Simulation summary

formula & symmetry & system & functional & remark & result & experiment \\
\hline
CuLa$_3$Cl$_3$ & Pm-3m & - & r2SCAN+rVV10 & - & formation energy from the elements -1.69 eV atom⁻¹ & - \\
V$_3$SiN & Cmcm & - & r²SCAN & - & bulk modulus B$_0$ 237 GPa & - \\
Ag$_3$K$_2$RbAs$_2$ & R-3m & - & AMSET without the carriers' screening of phonons (r2SCAN's bands fitted to HSE06's, with spin-orbit coupling) & - & p-type carrier mobility at 600 K computed with AMSET 8 cm² V⁻¹ s⁻¹; peak thermoelectric power factor (PF) for holes calculated with AMSET at 600 K 7.9 μW/(cm K²); thermoelectric power from AMSET for 10¹⁹ holes/cm³ at 600 K 395 uV/K; peak p-type ZT at 600 K with an assumed lattice thermal conductivity 0.29; AMSET-calculated p-type mobility at 600 K along the axis with the second-highest mobility 9 cm² V⁻¹ s⁻¹; inverse hole lifetime due to polar phonons in the impurity-free crystal at 600 K 232.8 per ps & - \\
D0a Ni$_3$Mo(011) surface & - & no spin & r²SCAN & - & vacuum work function 5.03 eV & - \\
wurtz-stannite SnCdLi$_2$S$_4$ & - & - & an optimally tuned hybrid with spin-orbit coupling & - & computed energy band gap 3.79 eV & band gap 3.26 eV (orthorhombic) \\
BaAg2Sn2 & C2/m & no spin & r2SCAN+rVV10 & - & computed energy band gap 0.00 eV & - \\
Au$_4$Ag$_2$Sr(112) surface & I4/mmm & - & r²SCAN & - & surface energy γ 0.85 J/m^2 & - \\
Al$_2$Mg & Fd-3m & spin-orbit: if heavy & r²SCAN & - & r2SCAN logarithmically averaged phonon energy ħω_log, with the spin-orbit coupling correction if any 22.2 meV; clean-limit London penetration depth (r2SCAN, with any spin-orbit correction) 29 nm; r2SCAN superconducting coherence length in the clean limit, including any spin-orbit correction 1856 nm; λ⟨ω²⟩ (r2SCAN, with any SOC correction) 295 meV² & - \\
potassium tellurite & P-3 & - & HSE & - & computed energy band gap 4.84 eV & - \\
Ti3GaO & Cmcm & - & r²SCAN & - & formation energy from the elements -1.46 eV atom⁻¹ & - \\
Ti6GaSb & Pm-3 & - & r²SCAN & - & bulk modulus B$_0$ 117 GPa & - \\
Zr4Ru & I4/m & - & phonons alone in r2SCAN, at 300 K & - & electron mean free path λ at 300 K (r2SCAN, with any SOC correction) 2.2 nm; intrinsic (phonon-limited) resistivity ρ$_e$-ph at T = 300 K (r²SCAN plus SOC correction, if any) 57.76 uOhm cm & - \\
cesium tetrafluoroarsenate(III) & P2$_1$ & - & HSE & - & computed energy band gap 6.21 eV & - \\
Rh$_6$Ba$_5$O$_{18}$ & Im-3 & - & r²SCAN & the magnetic order is undecided & total magnetic moment per atom 0.00 μB/atom & - \\
W$_4$Ti & C2/m & - & r²SCAN & - & bulk modulus B$_0$ 269 GPa & - \\
chalcopyrite MgSnAs2 & I-42d & temperature: 300, doping: 20 & scattering in proportion to the density of states in r2SCAN with spin-orbit coupling & - & thermopower at p = 10²⁰ cm⁻³ and T = 300 K with a scattering rate proportional to the density of states 62 uV/K & - \\
CuIn3As2Se2 & P-4m2 & - & r2SCAN+rVV10, with independent particles & - & imaginary part of the film's refractive index at 365 nm 1.26; index of refraction of the film at 365 nm 3.19 & - \\
SnZnY & P6$_3$/mmc & - & Eliashberg theory (on r2SCAN's linear response, with PBEsol's spin-orbit correction) & - & electronic heat capacity coefficient calculated with r2SCAN, after any correction for spin-orbit interaction 1.24 mJ/(mol K²); superconducting transition temperature from anisotropic Eliashberg theory in r2SCAN, including any correction for spin-orbit coupling 0.0 K; λ$_{ep}$ 0.14; r2SCAN superconducting transition temperature from isotropic Eliashberg theory including any spin-orbit correction 0.0 K; λ⟨ω²⟩ (r2SCAN, with any SOC correction) 37 meV²; ω$_{log}$ 14.1 meV & - \\
Er5Pt2Tl4 & Pbam & (100) surface & r²SCAN & - & vacuum work function 3.57 eV & - \\
Si$_2$Se & P2$_1$2$_1$2 & - & r2SCAN+rVV10 & - & formation energy from the elements -0.10 eV atom⁻¹ & - \\
InPrBa$_2$Se$_5$ & Cmc2$_1$ & - & r2SCAN+rVV10 & - & m$_h$* along the lightest direction 0.39 m₀; effective hole mass m$_h$* along the direction of largest mass 2.73 m₀; density of states effective mass of holes m$_{dh}$ 1.17 m₀; energy separation to the next band at the valence band maximum 0.14 eV; smallest separation ΔE$_{min}$ to the next band for near-edge hole states 0.00 eV; absolute VBM offset between spin channels 0.00 eV & - \\
TaLi$_2$N$_2$F & Pmmn & - & r²SCAN & - & ΔE (1st peak − 1st inflection point) 0.8 eV & - \\
BaMg2Ga2N4 & Cm & - & HSE & - & total magnetic moment per atom 0.00 μB/atom & - \\
Ta2PtBe2 & P4/mbm & (301) surface & r²SCAN & - & vacuum work function 4.37 eV & - \\